## Dy-Ni-Ga compound Dy4NiGa12 (Im-3m)
DFT (r2SCAN) results
remark: 4f levels left out
computed E_gap: 0.0 eV

## Ni3TeSe (P21/m)
r²SCAN+rVV10 results
calculated density: 8.11 g/cm3
signed distance to the hull of all other phases (positive above): 56 meV per atom
atomization energy per atom: 4.16 eV per atom
total density of states (TDOS) at E_F: 0.60 per eV per atom

## magnesium rhodium oxide MgRhO3 (P21/m)
DFT (r2SCAN) results
calculated density: 5.45 g/cm3
signed distance to the hull of all other phases (positive above): 103 meV per atom
atomization energy per atom: 4.79 eV per atom
total density of states (TDOS) at E_F: 0.12 per eV per atom

## Zr-Ga compound Zr2Ga3 (Fdd2), (100)-oriented surface
DFT (PBEsol) results
E_vac − E_F: 3.9 eV

## Zn8AlSi7Sb16 (I-4), (211) surface
DFT (r2SCAN) results
surface energy σ: 0.7 J/m^2

## Ta-W-Ru compound Ta2WRu (Fm-3m)
DFT (r2SCAN) results
atomic volume: 16 Å³/atom

## wurtzite AlN (P63mc)
r²SCAN+rVV10 results
calculated density: 3.29 g/cm3
signed distance to the hull of all other phases (positive above): -1665 meV per atom
atomization energy per atom: 5.96 eV per atom
observed: density 3.3 g/cm³ (ceramic, 99% purity), cohesive energy 5.76 eV per atom (heats of formation)

## strontium cobalt boride SrCoB (P4/nmm)
DFT (r2SCAN) results
calculated density: 4.49 g/cm3
signed distance to the hull of all other phases (positive above): 11 meV per atom
atomization energy per atom: 4.46 eV per atom
total density of states (TDOS) at E_F: 0.22 per eV per atom

## copper phosphide CuP2 (P21/c)
r²SCAN+rVV10 results
shear elastic modulus: 60 GPa
Young's modulus: 151 GPa

## Ba6Ga2O8(O2) (I4/m)
DFT (r2SCAN) results
shear elastic modulus: 25 GPa
Young's modulus: 67 GPa

## Nd-Hg compound Nd2Hg7 (P-3m1)
DFT (r2SCAN) results
remark: 4f moments left out
net magnetization: 0.0 μ_B/atom

## LiCu3TiTe4 (P-43m)
r²SCAN+rVV10 results
atomic volume: 25 Å³/atom

## ZnGaAlO4 (Imma), Ag on Zn's site
the study of a defect (r²SCAN, against HSE06's band edges) results
defect formation energy E_f (E_F at midgap, most favorable chemical potentials): 2.09 eV

## (104) Cs3(SeH)Se surface (P21/c)
r²SCAN+rVV10 results
surface energy σ: 0.3 J/m^2

## (21-30) Zr5BSb3 surface (P63/mcm)
DFT (r2SCAN) results
E_vac − E_F: 4.1 eV

## La-Mg-Cu compound LaMg2Cu9 (P63/mmc)
DFT (r2SCAN) results
calculated density: 7.14 g/cm3
signed distance to the hull of all other phases (positive above): -14 meV per atom
atomization energy per atom: 3.68 eV per atom
total density of states (TDOS) at E_F: 0.38 per eV per atom